Sc4PAsBi2 (space group P2/m), +1.8% shear strain between [010] and [001] / PBEsol / electronic DOS in a window of about ±0.2 eV centered on the Fermi energy 0.386 states/eV per atom / strain energy per atom 0.952 meV atom⁻¹ / shear stress component 0.770 GPa
CaScRh2 (space group P4/mmm) / PET-OMat-S (machine-learned potential) / G_VRH 37.44 GPa / Young's modulus E in the Hill approximation 98.40 GPa / C11 142.8 GPa / C12 67.44 GPa / C13 59.17 GPa / C33 138.3 GPa
MgCdSSe (space group P3m1) / HSE06 / V/N 25.8 Å³/atom
Sb2SSe2 (space group Pnnm) / PBEsol / G_VRH 21.82 GPa / Young's modulus E in the Hill approximation 55.53 GPa / highest phonon frequency at q = 0 for the cell used in the calculation 246.5 1/cm / Poisson's ratio νH in the Hill approximation 0.272 / polycrystalline longitudinal sound velocity 3.559 km s⁻¹ / polycrystalline shear wave velocity 1.991 km s⁻¹
AuGaI4 (space group I-4) / LDA / calculated min. direct gap 1.713 eV
lead indium tantalate (Pb2InTaO6) (space group P4/mmm) / PBEsol / ΔHf -1.86 eV/atom
Ba2Bi3 (space group Immm), +2% biaxial strain in the (001) plane, other dimensions held / PBEsol / electronic DOS in a window of about ±0.2 eV centered on the Fermi energy 0.485 states/eV per atom / strain energy per atom 8.489 meV atom⁻¹ / mean in-plane stress σ∥ (positive = tensile) 1.722 GPa
CdZnS2 (space group R3m) / PBEsol (remark: without LO-TO splitting) / maximum zone-center phonon frequency (no LO-TO splitting) 334 1/cm
Cs5AgBr4 (space group I4/mmm) / evGW0@r2SCAN / calculated min. direct gap 3.816 eV
LiY4Zn2Al (space group R-3m) / r2SCAN / ab-plane electron-phonon resistivity at 300 K 78.76 μΩ-cm / phonon contribution to the c-axis resistivity at 300 K 98.48 μΩ-cm / electron-phonon coupling strength λ 0.475 / conduction-electron mean free path at 300 K 2.562 nm
MoHf2S6 (space group R-3) / r2SCAN-L / net spin moment 0.22 μ_B/atom
HfMo2SiC4 (space group P3m1) / HSE06 / V/N 12.6 Å³/atom
HgP2 (space group C2/m) / PBEsol (remark: without LO-TO splitting) / maximum zone-center phonon frequency (no LO-TO splitting) 458 1/cm
FrOsF6 (space group R-3m), +2% biaxial strain in the (10-10) plane, other dimensions held / r2SCANh / calculated electronic band gap 3.34 eV
AgCu2SbTe4 (space group I-42m) / r2SCAN+D3(BJ) / V/N 28.9 Å³/atom
RbBaAs (space group P63/mmc) / PBEsol / minimum optical phonon frequency ω_min at the Γ point (imaginary modes negative) 46.41 1/cm
Ca2MgBiAs (space group Cmc21) / PBEsol / V/N 27.0 Å³/atom
SnSi3 (space group P-3m1) / PBEsol / V/N 23.3 Å³/atom
Sn2Ge2PAs3 (space group C2) / BLYP / electronic DOS in a window of about ±0.2 eV centered on the Fermi energy 0.254 states/eV per atom
Zr2NbN3 (space group Immm) / vdW-DF-C09 / electronic DOS in a window of about ±0.2 eV centered on the Fermi energy 0.346 states/eV per atom
Cs2SeSO5 (space group P1) / HSE06 / calculated electronic band gap 5.16 eV
TaSn (space group P6/mmm) / PBEsol / ρλ product along [001] 45.31 10⁻¹⁶ Ω m²
MoPd3 (space group I4/mmm) / PBEsol+SOC / electronic DOS in a window of about ±0.2 eV centered on the Fermi energy 0.761 states/eV per atom
Ta2PtCu3 (space group R-3m) / r2SCAN / electronic DOS in a window of about ±0.2 eV centered on the Fermi energy 0.964 states/eV per atom